First-principles data

Formula; Symmetry; Theory; Remark; Highest Γ-point phonon frequency [1/cm]
W2Si3C5; R3m; PET-OMAD-S (machine-learned potential); without LO-TO splitting; 834
In3GaSe2S2; R3m; r2SCAN+D3(BJ); without LO-TO splitting; 292
YPd5Sn; P4/mmm; DFT-PBEsol; without LO-TO splitting; 214
ScCu4In; F-43m; PET-OMAD-S (machine-learned potential); without LO-TO splitting; 300
Ag2Cu3Al3; R32; DFT-PBEsol; without LO-TO splitting; 353
Sc2ZrGa; P4/mmm; SG4; without LO-TO splitting; 212
ordered AlAs0.5Sb0.5; R-3m; PET-OMAD-S (machine-learned potential); without LO-TO splitting; 280
SrPbWMoO8; I-4; DFT-HSE06; without LO-TO splitting; 951